Calculated properties

Q: What does derived from HSE06, and from the study of doping limits (r2SCAN+rVV10, against HSE06's band edges) give for Rb2PdBr4 in P4/mmm?
A: The span between the two doping limits is 1.27 eV.

Q: What does derived from HSE06, and from the study of doping limits (r2SCAN+rVV10, against HSE06's band edges) give for Zn2GaSe3I in P1?
A: The span between the two doping limits is 0.85 eV.